Compound  Symmetry  Theory  Formation enthalpy [eV per atom]
Mg2YIn5O2  #139  PBEsol  -0.53